First-principles data

Compound, Symmetry, System, Method, Remark, "Local magnetic moment on the Li atom in charge state 0, within its PAW sphere [μ_B]"
cubic InAl3P4, P-43m, "Li-on-In substitution, an ordered alloy", DFT (r2SCAN), the spin is unsure; this charge state isn't settled, 0.04